With r²SCAN + T-matrix and Boltzmann transport, we obtain for a F interstitial in zinc-blende gallium monoarsenide (F-43m, no. 216) (charge +1, no free-carrier scattering, 1e20 defects/cm³) (remark: this method missed its lab check on dopants that give free carriers; the defect's scattering is probably a little low; rough, as an atom is too loosely held to be harmonic; its structure depends on the supercell's size) an average defect scattering rate of 0.5 THz phonons from the force-constant difference alone of 0.070 ns⁻¹, an average defect scattering rate of 1 THz phonons from the force-constant difference alone of 110 ns⁻¹, an average defect scattering rate of 1.5 THz phonons from the force-constant difference alone of 25 ns⁻¹, an average defect scattering rate of 2 THz phonons from the force-constant difference alone of 47 ns⁻¹, an average defect scattering rate of 3 THz phonons from the force-constant difference alone of 38 ns⁻¹ and an average defect scattering rate of 4 THz phonons from the force-constant difference alone of 6.5 ns⁻¹.
With r²SCAN with a full core hole, we obtain for an O atom (neighbours Ga at 2.04 Å (which has 5 O), In at 2.25 Å (6 O), In at 2.28 Å (6 O), In at 2.32 Å (6 O)) in amorphous indium gallium oxide with an atomic In:Ga ratio of 2:1 (defect-free, quenched sample 6, 1 eV broadening, energy scale calibrated to ZnO's measured peak) (remark: not checked against measurements; a learned potential made the glass) a peak absorption cross section at the oxygen K edge (1st peak out of 2) of 1.08 Mb and an O K-edge XAS peak cross-section (peak 2 of 2) of 0.81 Mb.